With r2SCAN+rVV10, we obtain for CsCdAuSe2 [Cmme] an electron density of states mass of 0.43 m_e, an effective density of conduction states at 300 K of 7e+18 per cm³, a distance to the next conduction band of 0.34 eV, a hole mass of 0.79 m_e, a hole density of states mass of 1.2 m_e and an effective density of valence states at 300 K of 3.3e+19 per cm³.
With r2SCAN+rVV10 shifted to the HSE06 gap, we obtain for HgInGaTe4 [No. 82] a refractive index at 589 nm (across c) of 3.84 and a refractive index at 589 nm (along c) of 3.78.
With r2SCAN, we obtain for LaPtAuSn2 [No. 11] a calculated band gap with spin-orbit coupling of 0.00 eV.
With r2SCAN shifted to the HSE06 gap, we obtain for MgHf2O5 [No. 63] a refractive index at long wavelengths of 1.86, an electronic permittivity of 3.47, a refractive index at 589 nm of 1.89, a birefringence at long wavelengths of 0.051, a birefringence at 589 nm of 0.054 and a Abbe number of 50.
Calculations on Mg4Au5Sb [P4/mmm] with r2SCAN yield a mean Bader basin volume (Mg) of 5.7 Å³, a mean Bader basin volume (Au) of 27.8 Å³ and a mean Bader basin volume (Sb) of 23.1 Å³.
Calculations on Ti4V2Si3C3 [No. 15] with r2SCAN yield an electrons per atom (filled shells, Ti 3d) of 2.9, a band centre from the Fermi level (filled shells, Ti 3d) of -2.80 eV, an electrons per atom (filled shells, V 3d) of 3.9, a band centre from the Fermi level (filled shells, V 3d) of -2.75 eV, an electrons per atom (filled shells, Si 3p) of 2.9 and a band centre from the Fermi level (filled shells, Si 3p) of -3.73 eV.
Calculations on CaNiC2 [Amm2] with r2SCAN yield a field gradient Vzz (Ca) of -1.68 ×10²¹ V/m², a field gradient's asymmetry (Ca) of 0.58, a quadrupole coupling size (Ca) of 1.65 MHz, a highest NQR line (Ca) of 0.342 MHz, a field gradient Vzz (Ni) of 11.2 ×10²¹ V/m² and a field gradient's asymmetry (Ni) of 0.09.
With r2SCAN+U, we obtain for CaFe3O5 [Cmcm] a gap slope with pressure of -13.2 meV/GPa, a calculated gap slope with log volume of 2.24 eV, a calculated least direct gap slope with log volume of 2.24 eV, a log moment slope with log volume of 0.09 and a hydrostatic bulk modulus of 170 GPa.
Calculations on 193Ir Mössbauer spectroscopy of W5MnIr6 [No. 71] with r2SCAN yield a mean isomer shift against Ir metal of 0.78 mm/s.
Calculations on Ag4AlSn [No. 123] with r2SCAN yield a reflectance (450 nm) of 72 %, a reflectance (550 nm) of 75 %, a reflectance (633 nm) of 74 % and a reflectance (650 nm) of 75 %.
Calculations on HfTi2Ni4Sb4 [I-42m] with r2SCAN yield a volume of 18.8 Å³/atom.
With r2SCAN, we obtain for Pd7PtCu4 [No. 2] a nearest neighbours (Pd–Cu) of 2.61 Å and a nearest neighbours (Pd–Pt) of 2.69 Å.
Calculations on TiCoRhGe [No. 216] with r2SCAN yield a site moments (Ti) of 0.07 μB, a site moments (Co) of 1.62 μB, a site moments (Rh) of 0.33 μB and a site moments (Ge) of 0.05 μB.
Calculations on Rb2KTlF6 [C2/m] with r2SCAN yield a nearest neighbours (Tl–F) of 2.17 Å, a nearest neighbours (K–F) of 2.55 Å and a nearest neighbours (Rb–F) of 2.80 Å.
With r2SCAN, we obtain for ScRhSn2 [No. 63] a field gradient Vzz (Sn) of 13.5 ×10²¹ V/m² and a field gradient's asymmetry (Sn) of 0.58.
Calculations on ScZrV2O6 [No. 1] with HSE06 yield a calculated least direct gap of 1.80 eV.